Simulation summary

* Hg<sub>2</sub>Sr<sub>5</sub> (C2/c, no. 15), (111) face: r2SCAN meta-GGA γ<sub>surf</sub> 0.45 J/m2
* PbHg<sub>5</sub> (Pmmn, no. 59), (032) face: r²SCAN+rVV10 γ<sub>surf</sub> 0.47 J/m2
* InGeTe (R-3m, no. 166), (0001) face: r²SCAN+rVV10 γ<sub>surf</sub> 0.13 J/m2
* FeMn<sub>7</sub> (Im-3m, no. 229), (211) face: r2SCAN meta-GGA γ<sub>surf</sub> 1.86 J/m2
* In<sub>4</sub>Co<sub>2</sub>Tc (P4/mmm, no. 123), (113) face: r2SCAN meta-GGA γ<sub>surf</sub> 1.20 J/m2
* Zn<sub>3</sub>MgTe<sub>4</sub> (P-43m, no. 215), (331) face: r²SCAN+rVV10 γ<sub>surf</sub> 0.54 J/m2
* Al<sub>2</sub>Ag<sub>10</sub>La (Fmmm, no. 69), (001) face: r2SCAN meta-GGA γ<sub>surf</sub> 1.07 J/m2
* SnIn<sub>2</sub>ZnP<sub>4</sub> (I-42m, no. 121), (103) face: r²SCAN+rVV10 γ<sub>surf</sub> 0.98 J/m2
* beta-CrHgO<sub>4</sub>, (021) face, NM calculation: r2SCAN meta-GGA γ<sub>surf</sub> 0.30 J/m2
* HfSc (P-6m2, no. 187), (0001) face: r2SCAN meta-GGA γ<sub>surf</sub> 1.62 J/m2
* CdSnAsP (I212121), (001) surface: r2SCAN meta-GGA γ<sub>surf</sub> 0.63 J/m2
* Bi<sub>14</sub>Cd<sub>8</sub>Ba<sub>11</sub> (C2/m, no. 12), (401) face: r2SCAN meta-GGA γ<sub>surf</sub> 0.47 J/m2
* Al<sub>10</sub>Tc<sub>2</sub>Th (Cmcm, no. 63), (011) face: r2SCAN meta-GGA γ<sub>surf</sub> 1.68 J/m2
* GaCo<sub>6</sub>Mn<sub>5</sub> (Cmmm, no. 65), (001) face: r2SCAN meta-GGA γ<sub>surf</sub> 2.14 J/m2
* Pb<sub>2</sub>OSe (P4/nmm, no. 129), (105) face: r2SCAN meta-GGA (remark: perhaps lowered by a distortion) γ<sub>surf</sub> 0.10 J/m2
* AlSc<sub>2</sub> (P6<sub>3</sub>/mmc, no. 194), (10-13) face: r2SCAN meta-GGA γ<sub>surf</sub> 1.49 J/m2